Compound & System & Functional & Remark & Shortest bond length Co-Co [Å] & Longest bond length Co-Co [Å] & Bond length Co-C (to the adsorbate) [Å] \\
\hline
bare Co(0001) & surface Co atom (bonded to 9 Co, and to C of the adsorbate; 0.2 Å above the adsorbate-free surface's top heavy atom; one of 2 alike) beside intact adsorbed Mo(CO)6, coverage 1.19 per nm² & r2SCAN+rVV10 & at best metastable, as a reacted form is lower & 2.45 & 2.54 & 1.91 \\